- YCuTe<sub>2</sub> (Cm): PET-MAD-S 1.6 (machine-learned potential) highest zone-center phonon frequency of the computed cell 187.0 1/cm